Simulation summary

We ran scalar-relativistic r²SCAN on an isolated pair of neutral Ar and V atoms (lowest electronic state found, the interaction energy over the bare nuclei's repulsion) (remark: not checked against measurements; r2SCAN's free V atom has a configuration that isn't the lowest in CCSD(T)) and found that its interatomic screening function at 2.4 Å separation is 8.27e-05, its interatomic screening function at 2.6 Å separation is 3.38e-05 and its interatomic screening function at 2.8 Å separation is 1.25e-05.
We ran scalar-relativistic r²SCAN on an isolated Na⁰–Ba⁰ atom pair (Φ = V/VC, with VC the bare-nucleus Coulomb repulsion, lowest electronic state found) (remark: not checked against measurements) and found that its interatomic screening function at 3 Å separation is 5.22e-05, its interatomic screening function at 3.25 Å separation is -6.46e-05 and its interatomic screening function at 3.5 Å separation is -0.000141.
When an isolated pair of neutral C and Os atoms (lowest electronic state found, the interaction energy over the bare nuclei's repulsion) is calculated with scalar-relativistic r²SCAN (remark: not checked against measurements; lacks spin-orbit coupling, which matters here), the interatomic screening function at 0.8 Å separation is 0.0150, the interatomic screening function at 0.9 Å separation is 0.00933, the interatomic screening function at 1 Å separation is 0.00555, the interatomic screening function at 1.1 Å separation is 0.00295, the interatomic screening function at 1.2 Å separation is 0.00116 and the interatomic screening function at 1.3 Å separation is -5.58e-05.
When an isolated O⁰–Ni⁰ atom pair (Φ = V/VC, with VC the bare-nucleus Coulomb repulsion, lowest electronic state found) is calculated with scalar-relativistic r²SCAN (remark: not checked against measurements), the interatomic screening function at 0.9 Å separation is 0.0110, the interatomic screening function at 1 Å separation is 0.00651, the interatomic screening function at 1.1 Å separation is 0.00325, the interatomic screening function at 1.2 Å separation is 0.000993, the interatomic screening function at 1.3 Å separation is -0.000498 and the interatomic screening function at 1.4 Å separation is -0.00142.
We ran scalar-relativistic r²SCAN on an isolated pair of neutral V and Te atoms (lowest electronic state found, the interaction energy over the bare nuclei's repulsion) (remark: not checked against measurements; r2SCAN's free V atom has a configuration that isn't the lowest in CCSD(T)) and found that its interatomic screening function at 1 Å separation is 0.00998, its interatomic screening function at 1.1 Å separation is 0.00727, its interatomic screening function at 1.2 Å separation is 0.00516, its interatomic screening function at 1.3 Å separation is 0.00369, its interatomic screening function at 1.4 Å separation is 0.00261 and its interatomic screening function at 1.5 Å separation is 0.00179.
When an isolated He⁰–Ta⁰ atom pair (Φ = V/VC, with VC the bare-nucleus Coulomb repulsion, lowest electronic state found) is calculated with scalar-relativistic r²SCAN (remark: not checked against measurements; lacks spin-orbit coupling, which matters here), the interatomic screening function at 1.2 Å separation is 0.00477, the interatomic screening function at 1.3 Å separation is 0.00322, the interatomic screening function at 1.4 Å separation is 0.00216, the interatomic screening function at 1.5 Å separation is 0.00147, the interatomic screening function at 1.6 Å separation is 0.00101 and the interatomic screening function at 1.8 Å separation is 0.000549.
When an isolated N⁰–Co⁰ atom pair (Φ = V/VC, with VC the bare-nucleus Coulomb repulsion, lowest electronic state found) is calculated with scalar-relativistic r²SCAN (remark: not checked against measurements; r2SCAN's free Co atom has a configuration that isn't the lowest in CCSD(T)), the interatomic screening function at 1.2 Å separation is 0.000873, the interatomic screening function at 1.3 Å separation is -0.000345 and the interatomic screening function at 1.4 Å separation is -0.00119.
We ran scalar-relativistic r²SCAN on an isolated K⁰–Cr⁰ atom pair (Φ = V/VC, with VC the bare-nucleus Coulomb repulsion, lowest electronic state found) (remark: not checked against measurements) and found that its interatomic screening function at 0.5 Å separation is 0.0692, its interatomic screening function at 0.6 Å separation is 0.0486, its interatomic screening function at 0.7 Å separation is 0.0326, its interatomic screening function at 0.8 Å separation is 0.0218, its interatomic screening function at 0.9 Å separation is 0.0156 and its interatomic screening function at 1 Å separation is 0.0115.